Simulation summary

We ran a mean-field microkinetic model on r²SCAN+rVV10//rev-vdW-DF2 (worse than guessing on published processes) on thermal AB-cycle ALD of NbSi$_{2}$ (A = Nb(CH$_{3}$O)$_{5}$, B = SiH$_{3}$N(CH$_{3}$)$_{2}$) on Si-terminated NbSi$_{2}$(10-12) (doses: 10 Pa for 2 s then 100 Pa for 10 s, with 5 s purges) (remark: this model missed its lab check; growth from the precursor alone may be false; the model has no sink for the precursor's carbon, so any that stays limits growth; saturation is unsure, as dense layers rebuild the surface; no growth of NbSi2, with solid SiO2 favoured; that may be false, as this functional puts deposition too far uphill; not yet steady) and found that its net GPC (Nb, 300 °C) is 0.00 atoms/nm² and its net GPC (Si, 300 °C) is 0.0051 atoms/nm².